Formula  Space group  Case  Theory  Density of states within about 0.4 eV of the Fermi energy [states/eV per atom]
ordered HfS0.6SeTe0.4  P3m1, No. 156  neutral Se_i center, 45-atom supercell  r2SCAN+D3(BJ)  0.240
V2W  I4/mmm  neutral V vacancy, 27-atom cell  GGA-PBEsol  1.215
titanium tantalum carbide (TiTa5C3)  R3, No. 146  Zr_Ta center (site 2 of 3), 1 in every 20 substituted  HSE06  0.372
dicalcium cuprate  Immm, No. 71  P_Cu center, 1 in every 5 substituted  r²SCAN  0.122
NbWGe2Si2  P4mm, No. 99  neutral Va_Si center (next to 1 Ge, 1 Nb, 4 Si and 4 W), 24-atom supercell  HISS  0.283
Nb2In intermetallic  I4/mmm, No. 139  -  SG4  0.891
Ca2PdNi3As4  P-4m2  In substituting for Pd, 1 in 4  mBEEF  0.446
ZrNi4In intermetallic  F-43m, No. 216  Cd_In center, 1 in every 4 substituted  GGA-PBEsol  0.811
LaTi2Ir2  I4/mmm  -  GGA-PBEsol  0.879
MgScAu intermetallic  P-62m, No. 189  Pt_Au center (next to 3 Mg and 6 Sc), 1 in every 9 substituted  r²SCAN  0.769
magnesium titanium oxide (MgTi4O8)  I-4m2, No. 119  neutral Va_O center (3-fold site), 26-atom supercell  GFN1-xTB (tight binding)  0.941
Rh2ZnIn5 intermetallic  P42/m, No. 84  -  vdW-DF3-opt2  0.334